First-principles data

Compound	Space group	Case	Functional	Result
InMoNb14	P4/mmm	neutral niobium vacancy (site 1 of 5), 32-atom supercell	HSE	density of states within about 0.4 eV of the Fermi level 0.907 states/eV per atom
AuCsF6 (11-20)	R-3m	16.1 Å thick film	vdW-DF3-opt1	electron affinity 6.36 eV